Computed values

PBE run on Bi2Sb4Te9, sheet finished: hole effective mass (harmonic mean over directions) = 0.528 mₑ
LDA run on trigonal KTlI2 (P-3m1, no. 164) finished: hole effective mass (harmonic mean over directions) = 0.823 mₑ, G_H = 6.53 GPa, E_VRH = 17.56 GPa, c11 = 22.30 GPa, c12 = 16.07 GPa
r2SCAN run on pre-perovskite PbTiO3 (I4/m), -2.25% biaxial strain in the (110) plane (remark: doubtful) finished: hole effective mass (harmonic mean over directions) = 1.282 mₑ
r2SCAN run on orthorhombic ordered Cd0.75Mg0.25S0.5Se0.5 (Cmm2, no. 35) finished: hole effective mass (harmonic mean over directions) = 0.398 mₑ, G_H = 16.72 GPa, E_VRH = 45.58 GPa, Poisson's ratio (Voigt–Reuss–Hill average) = 0.363, longitudinal wave velocity of the polycrystalline aggregate = 4.109 km s⁻¹
PBEsol run on KAuS (Cmcm), -0.8% uniaxial strain along [001] finished: hole effective mass (harmonic mean over directions) = 0.829 mₑ
PBEsol run on Pb2ZrTiO6 (P4/mmm) finished: hole effective mass (harmonic mean over directions) = 0.432 mₑ
r2SCAN run on cubic Pb2SnTiO6 (Fm-3m, no. 225), at 4.5 GPa finished: hole effective mass (harmonic mean over directions) = 0.553 mₑ
PBEsol run on tetragonal ordered Ge0.5Si0.5O2 (I41md, no. 109), uniaxially strained by +0.75% along [001] finished: hole effective mass (harmonic mean over directions) = 1.238 mₑ, energy difference ΔE with respect to the unstrained lattice = 0.697 meV/atom, stress along the uniaxial loading direction (positive for tension) = 3.715 GPa
PBEsol run on HfZrSeS3O2, sheet, ε_biax = -1% in plane finished: hole effective mass (harmonic mean over directions) = 0.326 mₑ, energy difference ΔE with respect to the unstrained lattice = 1.834 meV/atom, average in-plane stress (tensile positive) = -1.399 N/m
PBE run on monoclinic InGaScAlS6 (Cm, no. 8) (remark: doubtful) finished: hole effective mass (harmonic mean over directions) = 1.157 mₑ
PBEsol run on monoclinic ordered Zr0.5Ti0.5O2 (Pc, no. 7) (remark: doubtful) finished: hole effective mass (harmonic mean over directions) = 2.726 mₑ
PBEsol run on ordered W0.5Mo0.5S2, sheet, in-plane uniaxial ε = +0.75%, ⊥ shortest lattice translation finished: hole effective mass (harmonic mean over directions) = 0.481 mₑ, energy difference ΔE with respect to the unstrained lattice = 0.632 meV/atom, uniaxial stress (tension positive) = 1.034 N/m
r2SCAN+rVV10 run on WMo3SeTe7 (P3m1), +0.75% biaxial strain in the (0001) plane finished: hole effective mass (harmonic mean over directions) = 1.193 mₑ, energy difference ΔE with respect to the unstrained lattice = 1.424 meV/atom, mean biaxial stress (tension positive) = 1.205 GPa
PBEsol run on monoclinic ordered Si0.5Ge0.5 (C2/c, no. 15), at 1 GPa finished: hole effective mass (harmonic mean over directions) = 0.152 mₑ
PBE+D3(BJ) run on Zn2InAl3O8 (Cm), -4.5% biaxial strain in the (100) plane finished: hole effective mass (harmonic mean over directions) = 1.814 mₑ
GLLB-SC run on monoclinic ordered Na0.5Li1.5CO3 (C2/m, no. 12) (remark: doubtful) finished: hole effective mass (harmonic mean over directions) = 3.820 mₑ